Calculated properties

Q: What does r2SCAN+rVV10 give for a surface Si atom (bonded to 3 C, and to O of the adsorbate; level with the adsorbate-free surface's top heavy atom) beside reacted EtOH (split into C2H5O (on Si) and H (on C)) on bare 4H-SiC(11-20) (coverage 0.93 per nm²) (remark: other products may be lower)?
A: The smallest bonded Si–C distance is 1.82 Å, the longest Si–C bond length is 1.95 Å and the length of the Si-O bond to the adsorbed species is 1.65 Å.